DFT results

At the HSE12 level, Nb4AlC3 in P63/mmc shows a density of states within about 0.4 eV of the Fermi level of 0.226 states/eV per atom.
According to BLYP, Sc2FePt in Fm-3m has a density of states within about 0.4 eV of the Fermi level of 0.502 states/eV per atom.
At the DFT-PBEsol level, Hf6Zn7 in R-3m shows a density of states within about 0.4 eV of the Fermi level of 0.835 states/eV per atom, a shear modulus (Hill average) of 60.11 GPa, a Young's modulus (Hill average) of 154.7 GPa, an elastic constant C11 of 208.4 GPa, an elastic constant C12 of 86.22 GPa and an elastic constant C13 of 74.84 GPa.
At the rVV10 level, Sc incorporated on the Sr sublattice (site 3 of 4) in Sr7Ca3 in C2/m (14.3% Sc) shows a density of states within about 0.4 eV of the Fermi level of 1.566 states/eV per atom.
According to DFT-PBEsol, Zr8CO3 in C2/m has a density of states within about 0.4 eV of the Fermi level of 0.687 states/eV per atom.
At the hybrid DFT (HSE06) level, Mn incorporated on the Ti sublattice in D022 TiAl3 (1 in 9) shows a density of states within about 0.4 eV of the Fermi level of 0.339 states/eV per atom, a spin polarisation near the Fermi level of -3.92 % and a largest spin moment on one atom of 3.606 μB.
At the SG4 level, a neutral C vacancy (site 5 of 7) in GeSi7C7Sn in Cm (48-atom cell) shows a density of states within about 0.4 eV of the Fermi level of 0.049 states/eV per atom.
According to DFT (r2SCAN), CuFeCoSnGe in Pmma has a density of states within about 0.4 eV of the Fermi level of 0.589 states/eV per atom, a spin polarisation near the Fermi level of -24.51 % and a largest spin moment on one atom of 2.451 μB.
At the DFT (r2SCAN) level, Ni incorporated on the Si sublattice (site 8 of 8) in Hf3W2Ti3Si8 in Pm (1 in 16) (remark: doubtful: the cell may not be fully relaxed) shows a density of states within about 0.4 eV of the Fermi level of 0.459 states/eV per atom.
According to DFT-PBEsol, a neutral native La interstitial in La6SnO12 in R-3 (38-atom cell) has a density of states within about 0.4 eV of the Fermi level of 0.730 states/eV per atom.
According to HLE17, a neutral Sc vacancy in Sc6Al2N in Fm-3m (36-atom cell) has a density of states within about 0.4 eV of the Fermi level of 0.895 states/eV per atom.
At the DFT (r2SCAN) level, K incorporated on the Ba sublattice (site 1 of 2) in Ba2PtCu in R3m (1 in 14) shows a density of states within about 0.4 eV of the Fermi level of 0.664 states/eV per atom.
According to DFT (r2SCAN), a neutral Y vacancy (next to 12 Ni and 4 Y) in MgY3Ni8 in Cm (36-atom cell) has a density of states within about 0.4 eV of the Fermi level of 0.836 states/eV per atom.
At the MN12-L level, Al incorporated on the Pt sublattice in A15 V3Pt (12.5% Al) shows a density of states within about 0.4 eV of the Fermi level of 0.926 states/eV per atom.
According to hybrid DFT (HSE06), Nb incorporated on the Ti sublattice (next to 8 Ti and 4 Zn) in Ti4AuZn in P4/mmm (1 in 16) has a density of states within about 0.4 eV of the Fermi level of 0.489 states/eV per atom.
At the DFT (r2SCAN) level, Ir substituting for Pt (next to 5 Al and 7 Pt) in Pt5Al3 in Pbam (1 in 20) shows a density of states within about 0.4 eV of the Fermi level of 0.249 states/eV per atom.
At the WC level, YB4 in P4/mbm shows a density of states within about 0.4 eV of the Fermi level of 0.114 states/eV per atom.
At the WC level, AuSnSb in P213 shows a density of states within about 0.4 eV of the Fermi level of 0.439 states/eV per atom.
According to hybrid DFT (HSE06), Hf5Ti5Ge6 in Amm2 has a density of states within about 0.4 eV of the Fermi level of 0.392 states/eV per atom.
At the r2SCAN-L level, Sc3Cu2Al in P4/mmm shows a density of states within about 0.4 eV of the Fermi level of 0.711 states/eV per atom.
According to DFT-PBEsol, P incorporated on the C sublattice in Hf4ZrC4 in I4/m (1 in 16) has a density of states within about 0.4 eV of the Fermi level of 0.298 states/eV per atom.
At the DFT (r2SCAN) level, Ba substituting for Sr in Sr2Ca2Au in C2/m (1 in 12) (remark: doubtful: the cells may differ in a second way, such as a distortion that only some of them made, so their differences needn't come from the stated change) shows a density of states within about 0.4 eV of the Fermi level of 0.984 states/eV per atom.
At the DFT-PBEsol level, Al incorporated on the vanadium sublattice in CsCl-type VRu (1 in 16) (remark: doubtful) shows a density of states within about 0.4 eV of the Fermi level of 1.421 states/eV per atom.
According to DFT (r2SCAN), a neutral Zr-on-Zn antisite in ZrNi2Zn3 in P6/mmm (36-atom cell) has a density of states within about 0.4 eV of the Fermi level of 0.525 states/eV per atom.